{"compound": "hydroxylated m-HfO₂(-111) with 2.3 terminal and 2.3 bridging OH per nm²", "system": "reaction O-H* + BCl3 → O-BCl2* + HCl (first ligand exchange), 1.31 nm² cell", "method": "r2SCAN+rVV10", "remark": "not checked against measurements", "energy of reaction ΔE_r (reactants and products both separated) [eV]": -1.16, "reaction energy from separated reactants to separated products at the most favorable site found [eV]": -2.22, "E(adsorbed products before desorption) − E(separated reactants) [eV]": -1.80, "desorption energy of the gas-phase product [eV]": 0.63}